First-principles data

Compound	Space group	Method	Result
Cs2IrH4F10	P21/c	DFT (r2SCAN)	average net Bader charge per Cs atom 0.96 e; average net Bader charge per Ir atom 2.16 e; average net Bader charge per H atom 0.75 e; average net Bader charge per F atom -0.71 e
Ba3BiZn3	#176	DFT (r2SCAN)	average net Bader charge per Ba atom 1.17 e; average net Bader charge per Zn atom -0.54 e; average net Bader charge per Bi atom -1.89 e